Simulation summary

Ra7Th(BO3)6 in R-3, temperature: 300 by Boltzmann equation in r2SCAN -> average lattice thermal conductivity at 300 K (r2SCAN) 0.65 W/(m·K), lattice thermal conductivity along the least conductive direction at 300 K (BTE, r2SCAN) 0.59 W/(m·K), κ_L anisotropy (max/min) at 300 K from the r²SCAN phonon BTE 1.31, average frequency-normalised phonon linewidth at 300 K (Boltzmann transport, r2SCAN) 6.27 %, relative coherence contribution to the lattice thermal conductivity at 300 K (BTE, r2SCAN) 47.08 %
MnPt3O8 in R-3m, temperature: 300 by Boltzmann equation in r2SCAN (remark: without scattering by spins) -> average lattice thermal conductivity at 300 K (r2SCAN) 75.9 W/(m·K), lattice thermal conductivity along the least conductive direction at 300 K (BTE, r2SCAN) 56.87 W/(m·K), κ_L anisotropy (max/min) at 300 K from the r²SCAN phonon BTE 1.50
ZnGaAlHfN4 in I-4, temperature: 300 by Boltzmann equation in r2SCAN -> average lattice thermal conductivity at 300 K (r2SCAN) 31.0 W/(m·K), lattice thermal conductivity along the least conductive direction at 300 K (BTE, r2SCAN) 29.05 W/(m·K), κ_L anisotropy (max/min) at 300 K from the r²SCAN phonon BTE 1.10, average frequency-normalised phonon linewidth at 300 K (Boltzmann transport, r2SCAN) 0.61 %, relative coherence contribution to the lattice thermal conductivity at 300 K (BTE, r2SCAN) 0.31 %
MgGeP2 in I-42d, temperature: 300 by Boltzmann equation in r2SCAN -> average lattice thermal conductivity at 300 K (r2SCAN) 23.7 W/(m·K), lattice thermal conductivity along the least conductive direction at 300 K (BTE, r2SCAN) 22.56 W/(m·K), κ_L anisotropy (max/min) at 300 K from the r²SCAN phonon BTE 1.15, average frequency-normalised phonon linewidth at 300 K (Boltzmann transport, r2SCAN) 0.67 %, relative coherence contribution to the lattice thermal conductivity at 300 K (BTE, r2SCAN) 0.93 %
BeCdSi2P4 in I-4, temperature: 300 by Boltzmann equation in r2SCAN -> average lattice thermal conductivity at 300 K (r2SCAN) 20.4 W/(m·K), lattice thermal conductivity along the least conductive direction at 300 K (BTE, r2SCAN) 19.66 W/(m·K), κ_L anisotropy (max/min) at 300 K from the r²SCAN phonon BTE 1.05, average frequency-normalised phonon linewidth at 300 K (Boltzmann transport, r2SCAN) 0.43 %, relative coherence contribution to the lattice thermal conductivity at 300 K (BTE, r2SCAN) 0.34 %
MgPdF6 in R-3, temperature: 300 by Boltzmann equation in r2SCAN -> average lattice thermal conductivity at 300 K (r2SCAN) 10.3 W/(m·K), lattice thermal conductivity along the least conductive direction at 300 K (BTE, r2SCAN) 9.01 W/(m·K), κ_L anisotropy (max/min) at 300 K from the r²SCAN phonon BTE 1.44, average frequency-normalised phonon linewidth at 300 K (Boltzmann transport, r2SCAN) 1.81 %, relative coherence contribution to the lattice thermal conductivity at 300 K (BTE, r2SCAN) 3.06 %
MgZn2O3 in P3m1, temperature: 300 by Boltzmann equation in r2SCAN -> average lattice thermal conductivity at 300 K (r2SCAN) 30.8 W/(m·K), lattice thermal conductivity along the least conductive direction at 300 K (BTE, r2SCAN) 17.65 W/(m·K), κ_L anisotropy (max/min) at 300 K from the r²SCAN phonon BTE 2.12, average frequency-normalised phonon linewidth at 300 K (Boltzmann transport, r2SCAN) 0.75 %, relative coherence contribution to the lattice thermal conductivity at 300 K (BTE, r2SCAN) 0.89 %
rubidium niobate in P4mm, temperature: 300 by Boltzmann equation in r2SCAN -> average lattice thermal conductivity at 300 K (r2SCAN) 4.9 W/(m·K), lattice thermal conductivity along the least conductive direction at 300 K (BTE, r2SCAN) 2.72 W/(m·K), κ_L anisotropy (max/min) at 300 K from the r²SCAN phonon BTE 2.21, average frequency-normalised phonon linewidth at 300 K (Boltzmann transport, r2SCAN) 3.35 %, relative coherence contribution to the lattice thermal conductivity at 300 K (BTE, r2SCAN) 6.14 %
BaYbFe6Pt2Sb24 in R-3, temperature: 300 by Boltzmann equation in r2SCAN -> average lattice thermal conductivity at 300 K (r2SCAN) 1.35 W/(m·K), lattice thermal conductivity along the least conductive direction at 300 K (BTE, r2SCAN) 1.30 W/(m·K), κ_L anisotropy (max/min) at 300 K from the r²SCAN phonon BTE 1.12, average frequency-normalised phonon linewidth at 300 K (Boltzmann transport, r2SCAN) 1.79 %, relative coherence contribution to the lattice thermal conductivity at 300 K (BTE, r2SCAN) 17.39 %
chalcopyrite BeGeP2, temperature: 300 by Boltzmann equation in r2SCAN -> average lattice thermal conductivity at 300 K (r2SCAN) 67.5 W/(m·K), lattice thermal conductivity along the least conductive direction at 300 K (BTE, r2SCAN) 66.39 W/(m·K), κ_L anisotropy (max/min) at 300 K from the r²SCAN phonon BTE 1.05, average frequency-normalised phonon linewidth at 300 K (Boltzmann transport, r2SCAN) 0.21 %, relative coherence contribution to the lattice thermal conductivity at 300 K (BTE, r2SCAN) 0.33 %
cubic BaF2 in Fm-3m, temperature: 300 by Boltzmann equation in r2SCAN -> average lattice thermal conductivity at 300 K (r2SCAN) 8 W/(m·K), lattice thermal conductivity along the least conductive direction at 300 K (BTE, r2SCAN) 7.98 W/(m·K), κ_L anisotropy (max/min) at 300 K from the r²SCAN phonon BTE 1.00, average frequency-normalised phonon linewidth at 300 K (Boltzmann transport, r2SCAN) 2.64 %, relative coherence contribution to the lattice thermal conductivity at 300 K (BTE, r2SCAN) 1.50 %; vs lab value: thermal conductivity 0.109 W/(cm K) (single crystal, 305 K)
Ir2Pt3P10 in P2_1/c, temperature: 300 by Boltzmann equation in r2SCAN -> average lattice thermal conductivity at 300 K (r2SCAN) 42.3 W/(m·K), lattice thermal conductivity along the least conductive direction at 300 K (BTE, r2SCAN) 30.95 W/(m·K), κ_L anisotropy (max/min) at 300 K from the r²SCAN phonon BTE 1.60, average frequency-normalised phonon linewidth at 300 K (Boltzmann transport, r2SCAN) 0.22 %, relative coherence contribution to the lattice thermal conductivity at 300 K (BTE, r2SCAN) 0.28 %
Be3SiAs2Te2 in P-4m2, temperature: 300 by Boltzmann equation in r2SCAN -> average lattice thermal conductivity at 300 K (r2SCAN) 64.7 W/(m·K), lattice thermal conductivity along the least conductive direction at 300 K (BTE, r2SCAN) 41.49 W/(m·K), κ_L anisotropy (max/min) at 300 K from the r²SCAN phonon BTE 1.84, average frequency-normalised phonon linewidth at 300 K (Boltzmann transport, r2SCAN) 0.22 %, relative coherence contribution to the lattice thermal conductivity at 300 K (BTE, r2SCAN) 0.08 %
rock-salt calcium monotelluride, temperature: 300 by Boltzmann equation in r2SCAN -> average lattice thermal conductivity at 300 K (r2SCAN) 10.0 W/(m·K), lattice thermal conductivity along the least conductive direction at 300 K (BTE, r2SCAN) 10.01 W/(m·K), κ_L anisotropy (max/min) at 300 K from the r²SCAN phonon BTE 1.00, average frequency-normalised phonon linewidth at 300 K (Boltzmann transport, r2SCAN) 1.42 %, relative coherence contribution to the lattice thermal conductivity at 300 K (BTE, r2SCAN) 0.51 %
LaPtTaO6 in P312, temperature: 300 by Boltzmann equation in r2SCAN -> average lattice thermal conductivity at 300 K (r2SCAN) 3.8 W/(m·K), lattice thermal conductivity along the least conductive direction at 300 K (BTE, r2SCAN) 3.33 W/(m·K), κ_L anisotropy (max/min) at 300 K from the r²SCAN phonon BTE 1.20, average frequency-normalised phonon linewidth at 300 K (Boltzmann transport, r2SCAN) 2.01 %, relative coherence contribution to the lattice thermal conductivity at 300 K (BTE, r2SCAN) 5.79 %
Ge7SiO16 in Cmmm, temperature: 300 by Boltzmann equation in r2SCAN -> average lattice thermal conductivity at 300 K (r2SCAN) 33.9 W/(m·K), lattice thermal conductivity along the least conductive direction at 300 K (BTE, r2SCAN) 24.59 W/(m·K), κ_L anisotropy (max/min) at 300 K from the r²SCAN phonon BTE 2.07, average frequency-normalised phonon linewidth at 300 K (Boltzmann transport, r2SCAN) 0.88 %
TaPtGa in F-43m, temperature: 300 by Boltzmann equation in r2SCAN -> average lattice thermal conductivity at 300 K (r2SCAN) 30.4 W/(m·K), lattice thermal conductivity along the least conductive direction at 300 K (BTE, r2SCAN) 30.41 W/(m·K), κ_L anisotropy (max/min) at 300 K from the r²SCAN phonon BTE 1.00, average frequency-normalised phonon linewidth at 300 K (Boltzmann transport, r2SCAN) 0.26 %, relative coherence contribution to the lattice thermal conductivity at 300 K (BTE, r2SCAN) 0.61 %
Gd3Mg2AlSi2O12 in I4_1/acd, temperature: 300 by Boltzmann equation in r2SCAN (remark: without scattering by spins) -> average lattice thermal conductivity at 300 K (r2SCAN) 6 W/(m·K), lattice thermal conductivity along the least conductive direction at 300 K (BTE, r2SCAN) 5.56 W/(m·K), κ_L anisotropy (max/min) at 300 K from the r²SCAN phonon BTE 1.12
TlScTe2 in R-3m, temperature: 300 by Boltzmann equation in r2SCAN -> average lattice thermal conductivity at 300 K (r2SCAN) 1.09 W/(m·K), lattice thermal conductivity along the least conductive direction at 300 K (BTE, r2SCAN) 0.90 W/(m·K), κ_L anisotropy (max/min) at 300 K from the r²SCAN phonon BTE 1.32, average frequency-normalised phonon linewidth at 300 K (Boltzmann transport, r2SCAN) 4.27 %, relative coherence contribution to the lattice thermal conductivity at 300 K (BTE, r2SCAN) 7.53 %
SrCaZn2O4 in P2_1/c, temperature: 300 by Boltzmann equation in r2SCAN -> average lattice thermal conductivity at 300 K (r2SCAN) 2.69 W/(m·K), lattice thermal conductivity along the least conductive direction at 300 K (BTE, r2SCAN) 2.25 W/(m·K), κ_L anisotropy (max/min) at 300 K from the r²SCAN phonon BTE 1.46, mean phonon Γ/ω (r2SCAN, 300 K) 3.6 %, relative coherence contribution to the lattice thermal conductivity at 300 K (BTE, r2SCAN) 22.49 %
Ga3Rh5O12 in P1, temperature: 300 by Boltzmann equation in r2SCAN -> average lattice thermal conductivity at 300 K (r2SCAN) 17.0 W/(m·K), lattice thermal conductivity along the least conductive direction at 300 K (BTE, r2SCAN) 16.15 W/(m·K), κ_L anisotropy (max/min) at 300 K from the r²SCAN phonon BTE 1.12, average frequency-normalised phonon linewidth at 300 K (Boltzmann transport, r2SCAN) 0.98 %, relative coherence contribution to the lattice thermal conductivity at 300 K (BTE, r2SCAN) 2.11 %
chalcopyrite cadmium tin diarsenide, temperature: 300 by Boltzmann equation in r2SCAN (remark: without scattering by electrons) -> average lattice thermal conductivity at 300 K (r2SCAN) 8.7 W/(m·K), lattice thermal conductivity along the least conductive direction at 300 K (BTE, r2SCAN) 8.72 W/(m·K), κ_L anisotropy (max/min) at 300 K from the r²SCAN phonon BTE 1.00; vs lab value: thermal conductivity 4 W/(m K) (chalcopyrite, 300 K)
KBaSnNbO6 in F-43m, temperature: 300 by Boltzmann equation in r2SCAN -> average lattice thermal conductivity at 300 K (r2SCAN) 9 W/(m·K), lattice thermal conductivity along the least conductive direction at 300 K (BTE, r2SCAN) 9.04 W/(m·K), κ_L anisotropy (max/min) at 300 K from the r²SCAN phonon BTE 1.00, average frequency-normalised phonon linewidth at 300 K (Boltzmann transport, r2SCAN) 1.60 %, relative coherence contribution to the lattice thermal conductivity at 300 K (BTE, r2SCAN) 5.00 %
Be7SiN6 in P-4m2, temperature: 300 by Boltzmann equation in r2SCAN -> average lattice thermal conductivity at 300 K (r2SCAN) 28.5 W/(m·K), lattice thermal conductivity along the least conductive direction at 300 K (BTE, r2SCAN) 12.71 W/(m·K), κ_L anisotropy (max/min) at 300 K from the r²SCAN phonon BTE 2.86, average frequency-normalised phonon linewidth at 300 K (Boltzmann transport, r2SCAN) 0.95 %, relative coherence contribution to the lattice thermal conductivity at 300 K (BTE, r2SCAN) 3.10 %